GGA-PBEsol predicts that Ga2AlBN4 (Pm) (on the lattice of In2AlBN4) has an electron effective mass m* of 0.22 m0. r²SCAN predicts that tetragonal magnesium zirconate (MgZrO3) (P4mm) has an electron effective mass m* of 0.46 m0. WC predicts that tetragonal Ag2Mg2CS (P4mm) (on the lattice of Na2Mg2CS) has an electron effective mass m* of 0.14 m0. LDA predicts that Mg2Cd3STe4 (Cm) (-1.6% uniaxial strain along [010]) has an electron effective mass m* of 0.10 m0. r2SCAN+rVV10 predicts that orthorhombic Ca2BiNbO6 (Amm2) has an electron effective mass m* of 0.79 m0. PBE+D3(BJ) predicts that trigonal Mo2SSe2Te (P3m1) (-0.75% biaxial strain in the (0001) plane) has an electron effective mass m* of 0.53 m0. GGA-PBEsol gives rhombohedral Li2TaNbO6 (R3) (-3% uniaxial strain along [0001]) (remark: doubtful) an electron effective mass m* of 1.34 m0. GGA-PBE predicts that rhombohedral SrAl2ZrO6 (R32) has an electron effective mass m* of 1.69 m0. r²SCAN predicts that Li3ScF2Cl4 (I4/mmm) (remark: doubtful) has an electron effective mass m* of 2.50 m0. GGA-PBE gives monoclinic Sn3Si2GeS12 (P2) (at 2.5 GPa) (remark: doubtful) an electron effective mass m* of 0.82 m0. GGA-PBEsol predicts that monoclinic ZrGeSi2O8 (Pm) has an electron effective mass m* of 0.62 m0. PBE+D3(BJ) gives monoclinic Ge4SSe7 (C2) (+0.5% biaxial strain in the (010) plane) an electron effective mass m* of 1.50 m0. GGA-PBE gives rhombohedral MgZnO2 (R-3m) (+1% biaxial strain in the (0001) plane) an electron effective mass m* of 0.25 m0. PBE+rVV10L gives YGaInN3 (P3m1) (on the lattice of YScInN3) an electron effective mass m* of 0.11 m0. GGA-PBE gives MgZnAl4O8 (F-43m) an electron effective mass m* of 0.36 m0. SCAN predicts that InGaS3 (R3c) has an electron effective mass m* of 0.09 m0. r²SCAN gives clinoenstatite (MgSiO3) (P21/c) (-1.6% biaxial strain in the (010) plane) an electron effective mass m* of 0.44 m0. PBE+D3 predicts that trigonal Ag4ClI3 (P3m1) has an electron effective mass m* of 0.24 m0. GGA-PBEsol predicts that tetragonal Sr2ZrTiO6 (P4/mcc) has an electron effective mass m* of 0.78 m0. LDA predicts that orthorhombic NaLi3H4 (Pmmm) (+1.5% biaxial strain in the (100) plane, other dimensions held) has an electron effective mass m* of 0.35 m0. optB88-vdW predicts that Mo2SSe3 (Pmn21) (-0.8% biaxial strain in the (001) plane) (remark: doubtful) has an electron effective mass m* of 0.57 m0. PBEsol+D3 gives orthorhombic In2AlN3 (Cmc2_1) (+0.75% biaxial strain in the (100) plane) an electron effective mass m* of 0.11 m0. GGA-PBE predicts that a 2D sheet of Cu2WS2Se2 (remark: doubtful: the differences between the cells may be largely numerical noise or rounding) has an electron effective mass m* of 1.17 m0. rVV10 gives W3MoSe8 (Imm2) (-3% uniaxial strain along [001]) (remark: doubtful) an electron effective mass m* of 0.54 m0.